Ga1 I3 In1 (R-3, rhombohedral) | r²SCAN+rVV10 | magnetic moment per atom 0.00 Bohr magnetons per atom